Q: What does r²SCAN give for ordered Cd0.625Zn0.375Se0.5S0.5 [P-4]?
A: The ΔHf is -0.82 eV/atom.

Q: What does r²SCAN+rVV10 give for Sr3Mn2O7H2 [C2]?
A: The maximum local magnetic moment is 3.07 μ_B, the saturation magnetization is 0.00 T and the energy by which FM order is favored over the best competing order is -54 meV per magnetic atom.

Task: estimate the PBE result for NaOCN [P2_13].
Answer: ΔHf -0.89 eV/atom

Q: What does PBE give for MnCo2Ge [Fm-3m]?
A: The density is 8.66 g/cc, the formation energy with respect to competing phases is -46 meV per atom, the atomization energy per atom is 4.65 eV/atom and the total DOS at the Fermi energy is 0.33 per eV per atom.

Task: estimate the r²SCAN result for V2Ti2MgN5 [Pm].
Answer: incompressibility 284 GPa

Q: What does HSE06 give for CdTl2GeTe4 [I-42m]?
A: The calculated minimum direct energy gap is 0.97 eV.

Q: What does PBE give for SrAs [P-62m]?
A: The net magnetic moment μ is 0.00 μ_B/atom.

Q: What does r²SCAN give for Pd2YB2 [C2/c]?
A: The ΔHf is -0.57 eV/atom.

Q: What does HSE06 give for MoCu2Se4 [I-42m]?
A: The calculated minimum direct energy gap is 1.72 eV.

Q: What does r²SCAN+rVV10 give for NbKO2S [P4mm]?
A: The incompressibility is 72 GPa.

Task: estimate the r²SCAN result for Lu3TmC2O2 [R-3m].
Answer: volume per atom 14.1 Å³ per atom

Task: estimate the r²SCAN result for V2Sr2BaO8 [R-3m].
Answer: volume per atom 14.5 Å³ per atom

In the lab, MoBr4 (phase not stated) shows a cohesive energy of 2.94 eV per atom (heats of formation).
Task: estimate the r²SCAN+rVV10 result for MoBr4 [P2/c].
Answer: density 4.70 g/cc, atomization energy per atom 3.04 eV/atom and total DOS at the Fermi energy 0.119 per eV per atom

Task: estimate the r²SCAN result for CrMn2RbO6 [C2/m].
Answer: density 4.73 g/cc, atomization energy per atom 4.91 eV/atom and total DOS at the Fermi energy 0.232 per eV per atom

Q: What does HSE06, on the structure from PBE0, of the electrons alone, at long wavelengths give for Li2SiF6 [P312]?
A: The refractive index from the HSE06 hybrid functional is 1.369 and the birefringence at the HSE06 level is 0.013.

Task: estimate the r²SCAN result for P4O8 [C2/c].
Answer: volume per atom 14.4 Å³ per atom

Task: estimate the r²SCAN+rVV10 result for Nb3NaSe6 [P-62m] (remark: the magnetic order is undecided).
Answer: maximum local magnetic moment 0.44 μ_B, saturation magnetization 0.05 T, magnitude of the spin polarisation of the Fermi-level density of states 48 % and energy by which FM order is favored over the best competing order 0.0 meV per magnetic atom

When Rh2Sr (Fd-3m) is measured, the density is 8.605 g/cm³ (Cu2Mg type (C15)).
Q: What does r²SCAN give for C15 Rh2Sr?
A: The density is 8.56 g/cc, the atomization energy per atom is 4.50 eV/atom and the total DOS at the Fermi energy is 0.78 per eV per atom.

Task: estimate the PBE result for NiMg3YSi2 [P4/nmm].
Answer: net magnetic moment μ 0.00 μ_B/atom

Task: estimate the r²SCAN+U result for MnFeO4H [Pm].
Answer: ΔHf -1.60 eV/atom

Task: estimate the r²SCAN result for Mn3Cu4LaO12 [Im-3].
Answer: maximum local magnetic moment 3.22 μ_B, saturation magnetization 0.00 T and energy by which FM order is favored over the best competing order -58 meV per magnetic atom

Q: What does HSE06 give for Ta2Hf3Ca2O13 [P1]?
A: The calculated minimum direct energy gap is 5.09 eV.

Q: What does r²SCAN+rVV10 give for RbCrBr3 [Pm-3m]?
A: The maximum local magnetic moment is 3.64 μ_B, the saturation magnetization is 0.33 T, the magnitude of the spin polarisation of the Fermi-level density of states is 100 % and the energy by which FM order is favored over the best competing order is 79.8 meV per magnetic atom.

Q: What does r²SCAN give for Mn5Na5P4N [Pmmn]?
A: The volume per atom is 17.8 Å³ per atom.

Task: estimate the PBE result for Mg2LiIO6 [R3].
Answer: ΔHf -1.59 eV/atom

Q: What does r²SCAN0 give for AcP3O9 [C2221]?
A: The calculated minimum direct energy gap is 8.47 eV, the density is 4.03 g/cc and the formation energy with respect to competing phases is -13 meV per atom.

Q: What does r²SCAN+U give for U4K3O12 [C2/m] (remark: the magnetic order is undecided)?
A: The net magnetic moment μ is 0.05 μ_B/atom.

Task: estimate the r²SCAN result for Ba2MnAs2 [Ibam].
Answer: ΔHf -1.19 eV/atom

Task: estimate the HSE06 result for K2AuSb [Cmcm].
Answer: calculated band-gap energy 1.47 eV

Experimentally, PdF2 (P42/mnm) has a density of 5.76 g/cm³ (tetragonal, 298 K).
Task: estimate the HSE06 result for rutile PdF2.
Answer: calculated minimum direct energy gap 3.20 eV and density 5.62 g/cc

Q: What does r²SCAN give for GaReGe [I4mm]?
A: The volume per atom is 14.4 Å³ per atom.

Task: estimate the PBE result for Cs2CuAlBr6 [C2].
Answer: volume per atom 47.9 Å³ per atom